formula & symmetry & system & functional & result \\
\hline
Ti$_{2}$TaGe$_{3}$ & P2/m, no. 10 & - & HSE12+SOC & theoretical E$_{gap}$ 0.0 eV \\
NaK$_{3}$TiS$_{4}$ & P$\bar{4}$3m, no. 215 & same cell size and shape as NaAg$_{3}$TiS$_{4}$ & GW (G0W0 from HSE06) & theoretical E$_{g}$ (direct) 3.502 eV \\
Ca2PdNiZn & Imm2 & +1.5% biaxial strain in the (001) plane & HSE06 & theoretical E$_{gap}$ 0.0 eV \\
ScCoC$_{2}$ & Amm2, no. 38 & same cell size and shape as YCoC$_{2}$ & r2SCAN & average nearest-neighbor distance 1.818 Å; average Sc-site bond length (14 nearest neighbors) 2.767 Å \\
In2Se5S & P1 & - & LDA & lowest q = 0 optical phonon frequency ν$_{opt}$ (minus sign if imaginary) 33.36 cm⁻¹ \\
InGeBi & Cm, no. 8 & - & PBEsol & DOS near E$_{F}$ (about ±0.4 eV) 0.516 states/eV per atom; maximum zone-centre phonon frequency ω$_{max}$ of the modelled cell 107.5 cm⁻¹ \\
Ti$_{4}$ZrCu & P4/mmm, no. 123 & - & PBEsol & theoretical E$_{gap}$ 0.0 eV \\
AgLaSn & I4/mmm, no. 139 & - & PBEsol & basal-plane resistivity due to electron-phonon scattering at 300 K 123.7 micro-ohm cm; phonon-limited electrical resistivity ρ$_{c}$ at 300 K 88.62 micro-ohm cm; EPC constant λ 0.659; average distance an electron travels between collisions at 300 K 1.900 nm \\
TiRu7 & Fmm2 & - & PBEsol & bulk resistivity at room temperature 25 micro-ohm cm \\
Mg$_{2}$TiSn & P4/mmm, no. 123 & - & r2SCAN & volume 20 Å3/atom \\
Ba$_{2}$Sb$_{2}$O$_{7}$ & Imma, no. 74 & same cell size and shape as Sr$_{2}$Sb$_{2}$O$_{7}$ & r²SCAN+rVV10 & theoretical E$_{gap}$ 2.4 eV \\
ScGaAl2N4 & Pmm2 & -1% biaxial strain in the (001) plane & mBEEF & E$_{strained}$ − E$_{unstrained}$ 1.907 meV per atom; mean biaxial stress (tension positive) -2.389 GPa \\